Simulation summary

| crystal | symmetry | theory | ω_p (E ∥ a) [eV] | c-axis plasma frequency [eV] |
|---|---|---|---|---|
| hexagonal NdPdAs | P6_3/mmc | r²SCAN | 2.2 | 1.2 |